Computed values

| crystal | system | theory | remark | C44 [GPa] | C55 [GPa] | C66 [GPa] |
|---|---|---|---|---|---|---|
| polar Pca2₁ Hf0.5Zr0.5O2 containing Sr on 3.12% of cation sites together with compensating O-site vacancies on 1.56% of O sites | (111) thin film under +2% epitaxial strain, equal biaxial, one Zr16Hf15SrO63 SQS supercell, single-domain, Cartesian 1 along the longest lattice vector of the polar cell, 3 along +P with fluorite as the zero of polarization | r2SCAN meta-GGA | not checked against measurements | 79 | 57 | 95 |
| polar Pca2₁ ZrO2 containing Lu on 12.5% of cation sites together with compensating O-site vacancies on 3.12% of O sites | zero stress, single Zr28Lu4O62 SQS, single domain, axis 1 ∥ long axis, axis 3 ∥ P (fluorite reference) | r2SCAN+rVV10 | not checked against measurements | 48 | 58 | 95 |
| polar Pca2₁ ZrO2 containing Y on 6.25% of cation sites together with compensating O-site vacancies on 1.56% of O sites | zero stress, single Zr30Y2O63 SQS, single domain, axis 1 ∥ long axis, axis 3 ∥ P (fluorite reference) | DFT-LDA | not checked against measurements | 80 | 80 | 114 |
| polar orthorhombic (space group No. 29) Hf0.5Zr0.5O2 co-substituted with Gd (12.5% of cation sites) and Ti (6.25% of cation sites) plus compensating O-site vacancies (3.12% of O sites) | zero stress, single Hf13Zr13Gd4Ti2O62 SQS, single domain, axis 1 ∥ long axis, axis 3 ∥ P (fluorite reference) | DFT-LDA | not checked against measurements; the polar phase is strongly distorted | 74 | 66 | 84 |
| polar orthorhombic (Pca21) ZrO2 with Sm on 12.5% of the cation sites and compensating vacancies on 3.12% of the O sites | stress-free, one quasi-random Zr28Sm4O62 cell, single domain, axis 1 the long one and 3 along the polarization as counted from fluorite | DFT (PBEsol) | not checked against measurements; a more distorted form of the stress-free polar phase is lower | 64 | 62 | 91 |
| ZrO2 in the polar orthorhombic Pca2_1 phase | biaxially strained (-2%) (001) film, monodomain state, direction 1 the long axis and direction 3 the polar axis, with P measured from fluorite | DFT (PBEsol) | not checked against measurements | 85 | 96 | 140 |
| orthorhombic Pca2₁ HfO2 with Zr on 75% of cation sites, the dopants ordered in consecutive neighbouring cation planes perpendicular to the polar phase's b axis | cell and ions relaxed to zero stress, Zr24Hf8O64 cell, single-domain state, 1 along the long axis, 3 along P measured from the fluorite phase | r2SCAN meta-GGA | not checked against measurements | 89 | 87 | 126 |
| HfO2 in the polar orthorhombic Pca2_1 phase | biaxially strained (-3%) (101) film, monodomain state, direction 1 the long axis and direction 3 the polar axis, with P measured from fluorite | r2SCAN meta-GGA | not checked against measurements | 105 | 102 | 154 |